Computed values

At the r2SCAN+rVV10 level, the reaction NH3(g) → N(surface) + 3/2 H2(g) on initially clean W(110) after adsorption of 1.2 N atoms per nm² (periodic surface cell, 0.85 nm² in area) (remark: this method missed its lab check) shows a mean energy change of the reaction on going from zero to this coverage of -1.16 eV.
According to ωB97M-V//r2SCAN+rVV10, Hf(NEtMe)4 adsorbed on hydroxylated monoclinic HfO2(-111), with 2.3 terminal OH, 2.3 bridging OH and 2.3 H2O per nm² (coverage 0.76 per nm², reacted: HfC12H33N4 (with H from the surface, on Hf and O)) (remark: not checked against measurements; other products may be lower) has a reactive chemisorption energy, gas-phase reference (negative = exothermic) of -2.97 eV.
At the HSE06 level, an O vacancy holding one H in amorphous In-Ti oxide (In:Ti = 5:1) (mean over 3 sites with 3 In around the site, Fermi level at the conduction band minimum, against ½O2 and ½H2) (remark: a learned potential made the glass; not checked against measurements; single trapped electrons weren't searched, and may be lower in hybrids) shows an E_f (q = +1) of 2.93 eV.
According to PBEsol on r2SCAN+rVV10 geometries, a substrate-free Hf0.5Zr0.5O2 film 6 cation layers thick, cut parallel to the (-111) plane of the monoclinic P21/c crystal (Hf and Zr in alternate planes, bare, 1 Ba on Hf sites and 1 O vacancy per 44 Å² cell, dopants in the second cation layer) (remark: not checked against measurements) has a Ba solution energy with rock-salt BaO as the Ba source and monoclinic HfO2 as the sink of 1.444 eV per Ba and a vacuum-level offset of the doped film minus that of the undoped film (dopant-side face relative to the opposite face) of -0.55 eV.
At the HSE06 (partly with r2SCAN force constants) + T-matrix and Boltzmann transport level, Y on Si's site in 3C-SiC (F-43m) (neutral, 1 unpaired electron) (remark: the same calculation in r2SCAN missed its lab check; leaves out scattering by the defect's spin or reorientation; may not be converged in the phonon mesh; rough, as it's largely extrapolated to long waves; from a small supercell, whose images affect the defect strongly) shows a phonon thermal conductivity at 300 K and a defect density of 1 × 10²¹ cm⁻³ of 59.7 W/m·K.
At the r2SCAN+rVV10 level, α-quartz SiO2(0001) with 9.7 geminal silanols per nm², after replacing 6.3 OH per nm² by Cl (1.44 nm² cell) (remark: a rebuilt layer, which a real surface needn't reach) shows an average Bader atomic charge before the modification, for lifted surface Si bonded to 2 of the added Cl of 3.35 e and a mean net Bader charge after modification, lifted surface Si atoms bonded to 2 added Cl atoms of 3.22 e.
At the optB88-vdW//rev-vdW-DF2 level, the dissociation of Mo(PF3)4* into Mo(PF3)3* and PF3* on Mo/N-terminated β-Mo2N(001) (remark: the same calculation in rev-vdW-DF2 missed its lab check) shows an activation energy from the adsorbed reactant of 0.08 eV.
At the G0W0@ωB97X-D3(BJ)//ωB97X-D3(BJ) level, gaseous SiCl3(OSiH3) (name: trichloro(siloxy)silane) shows a vertical ionization energy from occupied level 1 (counted from the HOMO, degenerate levels as one) of 12.0 eV, a vertical ionization energy from occupied level 2 (counted from the HOMO, degenerate levels as one) of 12.1 eV, a vertical ionization energy from occupied level 3 (counted from the HOMO, degenerate levels as one) of 12.6 eV, a vertical ionization energy from occupied level 4 (counted from the HOMO, degenerate levels as one) of 13.1 eV, a vertical ionization energy from occupied level 5 (counted from the HOMO, degenerate levels as one) of 14.2 eV and a vertical ionization energy from occupied level 6 (counted from the HOMO, degenerate levels as one) of 15.6 eV.
At the LDA level, an α-In2Se3-type monolayer of AlGaSe2Te (Se-Al-Te-Ga-Se from the bottom) (the polar form is the one with its fourfold metal below, in a form with sixfold metals and the middle anion centred (AbCaB), on the polar form's lattice) (remark: not checked against measurements; rough, as the gap is nearly or fully closed; the gap closes away from the polar form, so it's sensitive to the k-mesh; the polar form is unstable) shows a total energy referenced to the polar state of -219.33 meV per 5-atom cell.
According to r2SCAN, Al2Pt (Fm-3m) (fluorite structure, equibiaxial tensile strain in the (110) plane, relaxed along the plane normal) (remark: past the first instability in r2SCAN) has an average in-plane true stress at 4% biaxial strain of 5.19 GPa, an average in-plane true stress at 4.5% biaxial strain of 5.42 GPa, an average in-plane true stress at 5% biaxial strain of 5.46 GPa, an average in-plane true stress at 5.5% biaxial strain of 5.43 GPa and an average in-plane true stress at 6% biaxial strain of 4.89 GPa.
According to harmonic transition-state theory on rev-vdW-DF2, the decomposition of adsorbed Si3H8 to adsorbed SiH3SiH2SiH2 and adsorbed H on silicon-terminated C54 TiSi2(111) with 5.9 preadsorbed iodine atoms per square nanometer (slab area 1.36 × 10⁻¹⁴ cm² per cell) (remark: this method missed its lab check on clean surfaces' barriers; the layer has a lower arrangement that the search missed; the layer rearranges into a higher form than its reference, and a lower one may exist; any barrier to entering the layer is left out) has a base-10 logarithm of the reaction probability per incident gas molecule at 300 °C, if not blocked by the layer of -6.6.
At the r2SCAN+rVV10 level, the reaction Si-O + CH3OH → Si-OCH3 + H-O of one molecule with one Si-O bond in non-crystalline Zn2SiO4 (one representative site: d(Si–O) = 1.65 Å, attacked Si neighbors 4 O, leaving O neighbors 1 Si + 2 Zn, ∠Si–O–X = 90°, 161° from this bond) (remark: this method missed its lab check on reaction energies; a learned potential made the glass; other bonds change too; the search is unsure in glasses with a metal; the attacked bond doesn't fully break; includes a lasting rearrangement of the glass) shows a free energy change of the reaction at 25 °C with every gaseous species at 1 bar of 2.54 eV, a free energy change of the reaction at 400 °C with every gaseous species at 1 bar of 3.33 eV and a free energy change of the reaction at 900 °C with every gaseous species at 1 bar of 4.36 eV.
At the B2GP-PLYP-D3(BJ)//ωB97X-D3(BJ) level, the gas-phase dissociative ionization e⁻ + SeCl(OSiMe3) → Se(OSiMe3)⁺ + Cl + 2 e⁻ (remark: not checked against measurements) shows a 0 K thermochemical limit for the reaction of 10.55 eV.
According to HSE06+rVV10 on r2SCAN+rVV10 geometries, single Sn adatom on suspended monolayer 1H (trigonal prismatic) MoS2 with one Mo site occupied by Re (as-landed position, N_sheet = 81 with PBC) has a highest occupied level relative to vacuum on the atom side of -4.60 eV and a lowest unoccupied eigenvalue aligned to the electrostatic vacuum potential on the atom's side of -4.11 eV.
According to LAK on r2SCAN geometries, an O atom (bonded to 3 In and 1 Zn; 2.77 Å from the defect) at an O vacancy holding two H (charge +2; as one H on metal and a hydroxyl; the missing O was bonded to 3 In and 1 Zn; nearest metals In at 2.1 Å, In at 2.3 Å, Zn at 2.3 Å, In at 2.6 Å and Ga at 3.3 Å) in non-crystalline In–Ga–Zn oxide with [In]:[Ga]:[Zn] = 4:1:1 (remark: such values missed their lab check; a learned potential made the glass) has a ¹⁷O NMR quadrupolar coupling parameter C_Q of 2.10 MHz.
At the r2SCAN+rVV10 level, one yttrium atom on an unsupported 1T-phase TiS2 monolayer with one sulfur vacancy on the upper side (at its adsorption site for approach from above) shows a Bader charge of Y of 1.90 e, a Hirshfeld spin population of Y, N↑ − N↓ of 0.07 μ_B, a spin moment of the whole cell (N↑ − N↓) of 4.92 μ_B, a d_min(Y–S) of 2.46 Å and a d_min(Y–Ti) of 3.35 Å.